Computed values

[r²SCAN+U] molybdenum(VI) oxide in P63/mcm, hexagonal: shear modulus = 57 GPa, Young's modulus = 145 GPa
[HSE06] AcAlN2 in P21/c, monoclinic: static permittivity = 34.7
[r²SCAN+rVV10] Be5Te4Se in I-4: energy of formation = -0.54 eV/atom
[r2SCAN] Cs4Hg3Zn3Ge2Se12 in C2, monoclinic: lattice thermal conductivity in its best direction at 300 K by the Boltzmann equation in r2SCAN = 0.31 W/(m K)
[Boltzmann equation in r²SCAN, with Ga's mass set to 27] GaAlF6 in R-3, temperature: 300, mass of: Ga, mass: 27.0: share of the lattice thermal conductivity that is tunnelling between modes at 300 K by the Boltzmann equation in r2SCAN, with one element's mass changed = 2.92 %, share of the heat-carrying phonons' scattering that is by four-phonon collisions at 300 K by the Boltzmann equation in r2SCAN, with one element's mass changed = 7.4 %, free path beyond which half of the heat is carried at 300 K by the Boltzmann equation in r2SCAN, with one element's mass changed = 16.9 nm, lattice thermal conductivity along a at 300 K by the Boltzmann equation in r2SCAN, with one element's mass changed = 12.96 W/(m K), lattice thermal conductivity along b at 300 K by the Boltzmann equation in r2SCAN, with one element's mass changed = 12.96 W/(m K), lattice thermal conductivity along c at 300 K by the Boltzmann equation in r2SCAN, with one element's mass changed = 18.90 W/(m K)
[r2SCAN] NbB12 in Fm-3m, cubic, (110) surface: surface energy = 2.28 J/m2
[r2SCAN] Ta3Mo4Sb in R3, rhombohedral: computed band gap = 0.00 eV
[r2SCAN] MoTc4BeSi2 in I4/mcm, (112) surface: work function = 4.54 eV